Relaxed structures from a DFT study of the step O-MoOCl3* + NH3 → O-MoOCl2(NH2)* + HCl (earlier: MoOCl4 binds at O-H and loses Cl as HCl) on α-cristobalite SiO2(101) with 4.9 single silanols per nm²

They can include metastable forms, forms that only their symmetry keeps from distorting, and reference structures, such as a clean host or a free molecule. Many lattices were held, and may come from another functional. Learned potentials proposed many of the starting structures, and made any amorphous part.

A slab (2 Cl, 17 H, 1 Mo, 1 N, 65 O and 32 Si atoms), relaxed in r2SCAN+rVV10 with the first 40 atoms held:
118
Lattice="12.8567 0 0 -2.0524 12.6918 0 0 0 21" pbc="T T F"
H 7.08 2.814 4.75
H 3.353 5.987 4.75
H -0.375 9.16 4.75
H 8.755 12.333 4.75
H 1.73 0.184 5.224
H 10.859 3.357 5.224
H 7.132 6.53 5.224
H 3.405 9.703 5.224
O 5.86 1.102 6.082
Si 6.589 2.542 6.105
O 2.133 4.275 6.082
Si 2.862 5.715 6.105
O 11.262 7.448 6.082
Si -0.866 8.888 6.105
O 7.535 10.621 6.082
Si 8.264 12.061 6.105
O 9.267 0.518 6.524
O 5.539 3.691 6.524
O 1.812 6.864 6.524
O 10.941 10.037 6.524
Si 2.254 0.295 6.593
O 0 2.816 6.648
Si 11.383 3.467 6.593
O 9.129 5.989 6.648
Si 7.656 6.64 6.593
O 5.402 9.162 6.648
Si 3.929 9.813 6.593
O 1.675 12.335 6.648
O 2.383 1.84 7.04
O 11.512 5.013 7.04
O 7.785 8.186 7.04
O 4.058 11.358 7.04
Si 5.232 0.017 7.095
Si 1.505 3.19 7.095
Si 10.634 6.363 7.095
Si 6.907 9.536 7.095
O 7.806 2.577 7.164
O 4.078 5.75 7.164
O 0.351 8.923 7.164
O 9.481 12.096 7.164
Si 9.101 1.72 7.594
O 10.409 2.67 7.618
Si 5.379 4.892 7.607
O 6.682 5.848 7.616
Si 1.649 8.065 7.608
O 2.955 9.019 7.617
Si 10.778 11.239 7.607
O -0.77 12.189 7.617
O 5.249 0.628 8.589
O 1.566 3.824 8.577
O 10.663 7 8.576
O 6.945 10.173 8.573
O 8.845 1.143 9.077
O 5.198 4.329 9.113
O 1.443 7.514 9.116
O 10.565 10.69 9.113
O 0.113 2.116 9.923
Si 0.893 3.533 10.01
O 9.224 5.311 9.98
Si 10.008 6.729 10.021
O 5.5 8.467 9.957
Si 6.277 9.889 10.007
Si 4.623 0.375 10.052
O 1.777 11.654 10.056
O -0.139 4.73 10.339
O 5.24 11.081 10.345
O 3.606 1.577 10.402
O 8.99 7.93 10.374
Si 9.397 1.329 10.584
O 10.868 0.687 10.691
Si 5.679 4.523 10.651
Si 1.916 7.676 10.66
Si 11.044 10.872 10.651
O -0.341 10.237 10.843
O 7.154 3.913 10.889
O 3.405 7.089 10.857
O 9.531 2.885 10.992
Si 12.378 1.117 11.061
Si 8.708 4.27 11.12
O 5.779 6.083 11.06
O 11.175 6.728 11.141
Si 4.948 7.466 11.115
O 1.999 9.226 11.118
O 7.427 9.912 11.139
O -1.692 12.427 11.085
O 5.808 0.387 11.154
O 2.036 3.529 11.159
Si 1.192 10.624 11.158
Si 3.379 2.711 11.533
Si -0.376 5.838 11.498
Si 8.748 9.057 11.514
Si 5.084 12.215 11.486
O 8.39 0.536 11.569
O 4.635 3.727 11.598
O 0.897 6.836 11.596
O 10.01 10.064 11.599
O 12.461 1.936 12.464
O 8.947 4.94 12.587
O 5.133 8.21 12.557
O 1.416 11.38 12.59
H 9.86 4.91 12.91
O -0.727 5.079 12.894
H 6.027 8.192 12.926
O 8.39 8.347 12.934
O 4.914 11.513 12.948
O 3.165 2.001 12.975
H -0.459 4.15 12.952
H 4.799 10.554 12.973
H 8.766 7.477 13.108
H 0.101 1.507 13.188
H 1.267 10.897 13.416
H 3.795 12.679 13.875
N 5.382 0.795 14.305
Cl 1.225 0.321 14.489
Mo 3.508 1.002 14.539
H 6.024 1.337 14.873
Cl 1.603 11.579 15.655
O 3.504 2.124 15.751

A slab (2 Cl, 17 H, 1 Mo, 1 N, 65 O and 32 Si atoms), relaxed in rev-vdW-DF2 with the first 40 atoms held:
118
Lattice="12.8567 0 0 -2.0524 12.6918 0 0 0 21" pbc="T T F"
H 7.08 2.814 4.75
H 3.353 5.987 4.75
H -0.375 9.16 4.75
H 8.755 12.333 4.75
H 1.73 0.184 5.224
H 10.859 3.357 5.224
H 7.132 6.53 5.224
H 3.405 9.703 5.224
O 5.86 1.102 6.082
Si 6.589 2.542 6.105
O 2.133 4.275 6.082
Si 2.862 5.715 6.105
O 11.262 7.448 6.082
Si -0.866 8.888 6.105
O 7.535 10.621 6.082
Si 8.264 12.061 6.105
O 9.267 0.518 6.524
O 5.539 3.691 6.524
O 1.812 6.864 6.524
O 10.941 10.037 6.524
Si 2.254 0.295 6.593
O 0 2.816 6.648
Si 11.383 3.467 6.593
O 9.129 5.989 6.648
Si 7.656 6.64 6.593
O 5.402 9.162 6.648
Si 3.929 9.813 6.593
O 1.675 12.335 6.648
O 2.383 1.84 7.04
O 11.512 5.013 7.04
O 7.785 8.186 7.04
O 4.058 11.358 7.04
Si 5.232 0.017 7.095
Si 1.505 3.19 7.095
Si 10.634 6.363 7.095
Si 6.907 9.536 7.095
O 7.806 2.577 7.164
O 4.078 5.75 7.164
O 0.351 8.923 7.164
O 9.481 12.096 7.164
Si 9.103 1.715 7.616
O 10.418 2.671 7.649
Si 5.38 4.888 7.628
O 6.691 5.849 7.647
Si 1.65 8.06 7.63
O 2.964 9.02 7.649
Si 10.779 11.234 7.629
O -0.761 12.19 7.649
O 5.248 0.638 8.602
O 1.571 3.831 8.589
O 10.667 7.01 8.587
O 6.947 10.183 8.585
O 8.833 1.128 9.106
O 5.187 4.312 9.142
O 1.432 7.495 9.146
O 10.548 10.673 9.142
O 0.115 2.099 9.944
Si 0.885 3.535 10.029
O 9.224 5.295 9.996
Si 9.998 6.733 10.037
O 5.498 8.454 9.977
Si 6.267 9.894 10.025
Si 4.613 0.377 10.073
O 1.776 11.637 10.076
O -0.172 4.732 10.346
O 3.569 1.577 10.423
O 8.954 7.932 10.382
O 5.207 11.084 10.359
Si 9.408 1.305 10.621
O 10.879 0.629 10.716
Si 5.692 4.501 10.687
Si 1.926 7.649 10.698
Si 11.052 10.843 10.688
O 7.167 3.856 10.918
O 3.418 7.029 10.887
O -0.332 10.174 10.86
O 9.58 2.869 11.036
Si 12.391 1.094 11.1
O 5.83 6.07 11.104
O -1.65 12.406 11.133
O 5.795 0.415 11.196
O 2.021 3.556 11.203
Si 8.725 4.25 11.157
O 11.163 6.756 11.179
Si 4.963 7.447 11.155
O 2.045 9.207 11.166
O 7.416 9.943 11.177
Si 1.201 10.6 11.196
Si -0.396 5.831 11.534
Si 5.066 12.211 11.528
O 8.394 0.524 11.627
Si 3.362 2.71 11.577
Si 8.727 9.051 11.551
O 4.638 3.718 11.656
O 0.899 6.817 11.655
O 10.014 10.044 11.66
O 12.457 1.928 12.51
O 8.953 4.938 12.633
O 5.137 8.203 12.608
O 1.402 11.37 12.635
O -0.777 5.049 12.928
O 3.137 1.992 13.028
H -0.506 4.108 12.975
H 9.878 4.903 12.96
H 6.044 8.178 12.979
O 8.338 8.318 12.969
H 4.787 10.522 13.013
O 4.878 11.496 12.996
H 8.706 7.429 13.129
H 0.09 1.49 13.251
H 1.272 10.879 13.473
H 3.787 12.674 13.962
N 5.366 0.799 14.39
Cl 1.191 0.338 14.591
Mo 3.481 1.015 14.614
H 6.017 1.364 14.943
Cl 1.574 11.573 15.709
O 3.483 2.158 15.825

A slab (2 Cl, 17 H, 1 Mo, 1 N, 65 O and 32 Si atoms), relaxed in PBEsol with the first 40 atoms held:
118
Lattice="12.8567 0 0 -2.0524 12.6918 0 0 0 21" pbc="T T F"
H 7.08 2.814 4.75
H 3.353 5.987 4.75
H -0.375 9.16 4.75
H 8.755 12.333 4.75
H 1.73 0.184 5.224
H 10.859 3.357 5.224
H 7.132 6.53 5.224
H 3.405 9.703 5.224
O 5.86 1.102 6.082
Si 6.589 2.542 6.105
O 2.133 4.275 6.082
Si 2.862 5.715 6.105
O 11.262 7.448 6.082
Si -0.866 8.888 6.105
O 7.535 10.621 6.082
Si 8.264 12.061 6.105
O 9.267 0.518 6.524
O 5.539 3.691 6.524
O 1.812 6.864 6.524
O 10.941 10.037 6.524
Si 2.254 0.295 6.593
O 0 2.816 6.648
Si 11.383 3.467 6.593
O 9.129 5.989 6.648
Si 7.656 6.64 6.593
O 5.402 9.162 6.648
Si 3.929 9.813 6.593
O 1.675 12.335 6.648
O 2.383 1.84 7.04
O 11.512 5.013 7.04
O 7.785 8.186 7.04
O 4.058 11.358 7.04
Si 5.232 0.017 7.095
Si 1.505 3.19 7.095
Si 10.634 6.363 7.095
Si 6.907 9.536 7.095
O 7.806 2.577 7.164
O 4.078 5.75 7.164
O 0.351 8.923 7.164
O 9.481 12.096 7.164
Si 9.104 1.719 7.61
O 10.417 2.67 7.637
Si 5.383 4.892 7.622
O 6.689 5.851 7.635
Si 1.652 8.063 7.628
O 2.962 9.02 7.636
Si 10.779 11.237 7.624
O -0.762 12.188 7.636
O 5.239 0.611 8.609
O 1.578 3.811 8.593
O 10.67 7.006 8.582
O 6.95 10.173 8.583
O 8.838 1.158 9.109
O 5.21 4.339 9.143
O 10.549 10.707 9.146
O 1.453 7.526 9.156
O 0.116 2.091 9.948
Si 0.896 3.517 10.032
O 9.22 5.298 9.982
Si 10.002 6.726 10.028
O 5.462 8.477 9.965
Si 6.261 9.894 10.016
Si 4.613 0.368 10.084
O 1.755 11.647 10.116
O -0.15 4.721 10.335
O 5.227 11.102 10.34
O 3.598 1.587 10.428
O 8.966 7.927 10.368
Si 9.384 1.339 10.629
O 10.855 0.684 10.743
Si 5.68 4.548 10.693
Si 1.898 7.678 10.721
Si 11.013 10.873 10.702
O -0.372 10.224 10.897
O 7.154 3.935 10.972
O 3.395 7.102 10.957
Si 12.367 1.129 11.122
O 9.53 2.895 11.066
O 5.785 6.113 11.111
O 5.797 0.4 11.199
O 2.023 3.529 11.209
Si 8.719 4.297 11.175
O 11.168 6.741 11.16
Si 4.946 7.499 11.172
O 1.969 9.226 11.215
O 7.403 9.918 11.169
Si 1.158 10.632 11.24
O -1.713 12.424 11.178
Si -0.399 5.812 11.518
Si 8.716 9.033 11.536
Si 5.072 12.208 11.519
O 8.38 0.536 11.623
Si 3.381 2.715 11.577
O 4.627 3.753 11.643
O 0.883 6.806 11.65
O 9.98 10.047 11.652
O 12.446 1.99 12.511
O 9.007 5.015 12.622
O 5.195 8.272 12.602
O 1.358 11.406 12.671
H -0.573 4.056 12.897
O -0.809 5.013 12.89
H 9.954 4.985 12.898
H 6.126 8.234 12.919
O 8.322 8.279 12.938
O 3.2 2.004 13.034
H 8.649 7.363 13.046
H 4.863 10.484 12.962
O 4.88 11.465 12.969
H 0.111 1.573 13.251
H 1.205 10.939 13.524
H 3.722 12.509 13.904
N 5.332 0.633 14.379
Cl 1.154 0.5 14.59
Mo 3.48 0.986 14.593
H 6.005 1.117 14.981
Cl 1.388 11.548 15.678
O 3.573 2.097 15.819
